Computed values

With DFT (r2SCAN), we obtain for an O atom (bonded to 1 In and 2 Ga; 2.67 Å from the defect) at an O vacancy holding one H (charge +1; as H on metal; the missing O was bonded to 3 In and 1 Ga; nearest metals In at 2.0 Å, In at 2.1 Å, Ga at 2.1 Å, In at 2.7 Å and Ga at 3.7 Å) in In-Ga-O in the amorphous phase (In:Ga at. ratio 3:1) (remark: such values missed their lab check; a learned potential made the glass) a nuclear quadrupole coupling constant C_Q of ¹⁷O of 5.27 MHz and an asymmetry parameter of the nuclear quadrupole interaction of 0.61.